Computed values

Q: What does r2SCAN, from the optical spectrum give for TaZrSb (space group No. 139)?
A: The Drude plasma energy ħω_p is 3.36 eV.

Q: What does r2SCAN, from the optical spectrum give for Y5In2O2 (space group Imma) (wavelength: 633, thickness: 10)?
A: The Drude plasma energy ħω_p is 1.91 eV.

Task: estimate the r2SCAN, from the optical spectrum result for Al3Ni20B6 (space group No. 225).
Answer: Drude plasma energy ħω_p 2.97 eV

Q: What does r2SCAN, from the optical spectrum give for Ni4SiB (space group No. 62)?
A: The Drude plasma energy ħω_p is 3.96 eV.